First-principles data

* Cd1 S8 Zn7 in P3m1, trigonal: PBE (remark: without LO-TO splitting) top zone-centre optical mode 330 cm^-1
* Mn2 Se1 Te1 in C222, orthorhombic, -2% uniaxial strain along [001]: PBEsol maximum first-shell bond length around tellurium 2.646 Å, mean lateral strain ε_lat 0.854 %